We ran RPBE//r2SCAN+rVV10 on the reaction Si2Cl6(g) → Si2Cl5* + Cl* (dissociative adsorption) at the two atoms of one dimer (bare Ge and bare Ge) on H-terminated Ge(001)-(2×1) except at the reaction site (2.56 nm² supercell) (remark: r2SCAN+rVV10 missed its lab check on barriers; a barrierless path may exist) and found that its surface reaction barrier from the adsorbed reactant, E_act is 0.45 eV, its transition state energy with respect to the isolated reactants is 0.90 eV, its reverse activation energy is 1.45 eV and its overall reaction barrier, maximum energy rise from any state to a subsequent state is 0.90 eV.
When Al on C's site in 3C-SiC [F-43m] (charge +3, 2 unpaired electrons, Al relaxed off the site, like an interstitial beside a vacancy) is calculated with PBEsol (partly with r2SCAN force constants) + T-matrix (remark: not checked against measurements; the defect's scattering is probably a little low; a charged defect's resonance can depend on the cell's size; leaves out scattering by the defect's spin or reorientation; from a small supercell, whose images affect the defect strongly), the lowest phonon scattering resonance frequency (sharp or broad) from phase-shift analysis is 4.5 THz.
We ran HISS on three-coordinated Si defect (2 × Si, 1 × O neighbors) near the interface of Si(001) with SiO2 (1.2 Å into the Si from interface 1, total charge +1, reaction: Si-H + H in a bond of the channel → bare Si + H2) (remark: one path at one site in one model; the reactants have a lower arrangement; the same calculation in HSE06 missed its lab check) and found that its initial-state energy relative to the isolated neutral dangling bond, gas-phase H2 and a hole at the Si valence-band maximum is -0.96 eV.
When an O atom (bonded to 2 In and 2 Ga at 1.89 to 2.42 Å) in a-InGaZnO (In:Ga:Zn = 2:3:1) (melt-quench model no. 3, without defects) is calculated with r²SCAN (remark: such values missed their lab check; a learned potential made the glass), the nuclear quadrupole coupling constant C_Q of ¹⁷O is 2.05 MHz and the quadrupolar asymmetry is 0.41.
When acetylacetone (enol) adsorbed on α-cristobalite SiO2(101) with 4.9 Cl per nm² (molecular adsorbate, areal density 0.61 nm⁻²) is calculated with ωB97M-V//r2SCAN+rVV10 (remark: not checked against measurements), the E_ads (negative for stable adsorption) is -0.55 eV.
When a supported W_3 cluster on bare IrO2(110) (lowest-energy isomer identified, without surface reaction) is calculated with r2SCAN+rVV10 (remark: this method missed its lab check; may include a change of the surface itself; rests on an intact structure that is metastable against reacting with the surface; the thin slab distorts), the Eb/n relative to isolated adatoms (positive = attractive) is 0.27 eV, the detachment energy of one atom to an isolated adatom is -0.07 eV, the ΔE per atom relative to bulk metal is 1.21 eV and the average energy per atom needed to remove all atoms of the cluster from the surface to vacuum as free atoms is 7.15 eV.
When C on N's site next to Ga on Al's site in wurtzite AlN [P63mc] (charge +1, spin 1, about C1 symmetry, nucleus: C with 3 Al at 1.98 to 2.15 Å and 1 Ga at 2.00 Å, part of the defect and with the most spin) is calculated with DD-PBE0 on HSE06 geometries, the ¹³C isotropic hyperfine parameter a_iso is 18.7 MHz, the dipolar ¹³C hyperfine coupling constant T (A∥ = a_iso + 2T) is -28.8 MHz and the spin density integrated over the atom's Voronoi cell is 1.217 electrons.
We ran PBEsol ΔSCF on r2SCAN+rVV10 geometries on an N atom (bonded to 3 C and Al) of intact adsorbed AlH3(NMe3) on Ru(0001) fully covered with fcc-site H (0.99 nm⁻² coverage) (remark: not checked against measurements; the hole is probably overscreened in this small cell) and found that its core-level N 1s binding-energy shift (relative to N bonded to 3 C and Al in gaseous AlH3(NMe3), after adding the adsorbate-free surface's work function) is -0.42 eV.
We ran r2SCAN+rVV10//rev-vdW-DF2 on the reaction Ni(CH2CHCH2)2* → Ni(CH2CHCH2)* + CH2CHCH2* on Al-terminated Ni2Al3(10-11) (remark: this method puts whole depositions too far uphill) and found that its reaction energy relative to isolated adsorbed species, without coadsorbate interactions is -0.94 eV.
When a Rh-for-Si substitution in CoSi2 [Fm-3m] (rich limits from the elemental reference phases or the onset of spontaneous vacancy formation, neglecting secondary compound phases) is calculated with r²SCAN (remark: not checked against measurements), the dissolution energy of Rh from bulk Rh (Co-rich) is 0.13 eV and the dissolution energy of Rh from bulk Rh (Si-rich) is 0.75 eV.
We ran LC-ωPBE on a near-interface Si dangling bond with two Si and one Ge back-bonds at SiO2 on Si-strained Si0.75Ge0.25(110) (0.8 Å into the Si0.75Ge0.25 from interface 2, total charge 0, reaction: Si• + H2O → Si-OH + H) (remark: one path at one site in one model; the bonds that change differ from those named; the released atom ends up bonded, not free; an end point may not be fully relaxed; not checked against measurements) and found that its reverse activation energy is 0.46 eV.
When the reaction Si-H + HCl → Si-Cl + H2 of one molecule with one Si-H bond in hydrogenated amorphous Si network (H12Si108) in which 10% of the atoms are H (at one 1.5 Å bond picked as typical, with the attacked Si bonded to H at 1.50, Si at 2.33, Si at 2.35 and Si at 2.48 Å, and the leaving H to 1 Si, before the molecule comes) is calculated with r2SCAN+rVV10 (remark: a learned potential made the glass), the QTAIM charge of the attacked Si center is 0.65 e and the Bader charge of the leaving hydrogen is -0.62 e.
We ran ωB97M-V/C-PCM//B3LYP-D4 on the reaction of SiF(OH)2(CH3) with NH2OH in water to give CH4 and SiF(OH)2(ONH2) (pure water as a continuum only, non-dissociated solutes at 1 mol/L) (remark: checked against only a few measurements) and found that its free-energy change ΔG from reactants to products at 25 °C is -84.3 kJ/mol.
We ran TASK on r2SCAN geometries on InSb (F-43m) with Zn replacing 3.12% of the In atoms (4.5×10²⁰ cm⁻³) (neutral dopants in a periodic supercell, lattice constants fixed at the undoped r2SCAN+rVV10 values, without SOC) (remark: not checked against measurements) and found that its Fermi level position below the VBM in a rigid-band model of the undoped host with the same number of holes is 0.210 eV and its rigid-band DOS at EF of the host at the same p-type carrier concentration is 3.4e+21 per eV per cm³.
When Se on Si's site next to Zn on Si's site in diamond cubic Si [Fd-3m] (in its lowest form at each charge) is calculated with HSE06, the hydrostatic strain-induced shift in formation energy for charge state q = 0 at ΔV/V = -1.5% is 58 meV, the hydrostatic strain-induced shift in formation energy for charge state q = 0 at ΔV/V = +1.5% is -61 meV, the strain-induced change in formation energy of the defect in charge state 0, most favourable orientation, (001) biaxial strain of -2% is 82 meV, the strain-induced change in formation energy of the defect in charge state 0, most favourable orientation, (001) biaxial strain of +2% is -118 meV, the E_form(ε = -1%) − E_form(ε = 0), uniaxial σ ∥ [110], q = 0, lowest-energy orientation is 18 meV and the E_form(ε = +1%) − E_form(ε = 0), uniaxial σ ∥ [110], q = 0, lowest-energy orientation is -28 meV.
We ran detailed balance with unit sticking on r2SCAN+rVV10//rev-vdW-DF2 on Ni(Me-amd)2 adsorbed on Al-terminated NiAl(100) (Me-amd: N,N'-dimethylacetamidinate) (remark: the same calculation in rev-vdW-DF2 missed its lab check on binding energies; some starts fell apart, so it may be short-lived) and found that its log10 of the desorption rate constant in s⁻¹ at 200 °C is -47.2, its log10 of the desorption rate constant in s⁻¹ at 300 °C is -34.9 and its log10 of the desorption rate constant in s⁻¹ at 400 °C is -26.3.